Calculated properties

| crystal | space group | experimental value | method | enthalpy of formation [eV atom⁻¹] |
|---|---|---|---|---|
| orthorhombic Ti<sub>9</sub>Ru<sub>15</sub>Ge<sub>8</sub> | Amm2 | - | r2SCAN | -0.73 |
| cubic Cr<sub>2</sub>Al<sub>3</sub>SiC | Fd-3m | - | PBEsol | 0.26 |
| rhombohedral PdInSe<sub>2</sub> | R-3m | - | r2SCAN | -0.42 |
| BaBe2As2 | I4/mcm | - | r2SCAN+rVV10 | -0.72 |
| rhombohedral CaUSb<sub>2</sub> | R-3m | - | r2SCAN | -0.93 |
| orthorhombic CsBe<sub>3</sub>Si<sub>5</sub>P<sub>9</sub> | P222<sub>1</sub> | - | r2SCAN+rVV10 | -0.40 |
| cubic Sr<sub>3</sub>Sc<sub>2</sub>Si<sub>3</sub>O<sub>12</sub> | Ia-3d | - | r2SCAN | -3.41 |
| GaGeTe | R-3m | - | r2SCAN+rVV10 | -0.28 |
| orthorhombic AlB<sub>12</sub>C<sub>6</sub>N<sub>10</sub> | Amm2 | - | r2SCAN | -0.90 |
| tetragonal Sr<sub>3</sub>Sc<sub>2</sub>O<sub>5</sub>F<sub>2</sub> | I4/mmm | - | HSE06 | -3.48 |
| Cu16Mg7PdSi8Se24S8 | Cm | - | r2SCANh | -0.69 |
| tetragonal Mg<sub>5</sub>Pt<sub>6</sub>Hg | P4/mmm | - | r2SCAN | -0.78 |
| orthorhombic Li<sub>3</sub>GaGeSe<sub>5</sub> | Pna2<sub>1</sub> | - | r2SCAN | -0.96 |
| AlGaInPt$_{2}$ | P3m1 | - | r2SCAN+rVV10 | -0.72 |
| monoclinic ZrGe<sub>7</sub>O<sub>16</sub> | P2 | - | HSE06 | -1.87 |
| tetragonal Pd<sub>4</sub>PtZnI | P4/mmm | - | r2SCAN | -0.17 |
| hexagonal RbLa<sub>2</sub>InGeTe<sub>2</sub> | P6<sub>3</sub>/mmc | - | r2SCAN+rVV10 | -1.20 |
| Si2Te | Cmcm | - | r2SCAN+D4 | 0.00 |
| orthorhombic Hf<sub>5</sub>Pt<sub>2</sub>In<sub>4</sub> | Pnma | - | r2SCAN | -0.62 |
| trigonal In<sub>2</sub>Se<sub>3</sub> | P-3m1 | In2Se3 (phase not stated): formation enthalpy -345.6 kJ/mol (298 K) | r2SCAN+rVV10 | -0.65 |
| K7Ga9S16 | P-1 | - | r2SCAN+rVV10 | -1.16 |
| tetragonal Pt<sub>3</sub>Si | P4/nmm | Pt3Si (phase not stated): formation enthalpy -211 kJ/mol (298 K) | PBEsol | -0.57 |
| tetragonal W<sub>2</sub>ReSi | P4/nmm | - | r2SCAN | -0.13 |
| trigonal Sr<sub>2</sub>(SO<sub>4</sub>)<sub>2</sub>·H<sub>2</sub>O | P3<sub>1</sub>21 | - | r2SCAN | -2.13 |
| monoclinic Ge<sub>2</sub>Ru<sub>2</sub>O<sub>9</sub> | Cm | - | r2SCAN+rVV10 | -1.33 |
| tetragonal KPb<sub>14</sub>MoS<sub>16</sub> | I4/mmm | - | r2SCAN+rVV10 | -0.70 |
| tetragonal LaIrSi<sub>3</sub> | I4mm | - | r2SCAN | -0.89 |
| rhombohedral Ni(NO<sub>3</sub>)<sub>2</sub> | R-3 | Ni(NO3)2 (phase not stated): formation enthalpy -430 kJ/mol (298 K) | r2SCAN+U+rVV10 | -0.48 |
| CaBe2Ge2-type LaIr<sub>2</sub>Si<sub>2</sub> | - | - | r2SCAN | -1.10 |
| monoclinic GeW<sub>2</sub>Si<sub>3</sub>O<sub>14</sub> | P2 | - | r2SCAN | -2.49 |
| orthorhombic CaLuAlO<sub>4</sub> | Pnma | - | HSE06 | -3.33 |
| monoclinic LuMgAlSiO<sub>6</sub> | Pc | - | r2SCAN | -3.23 |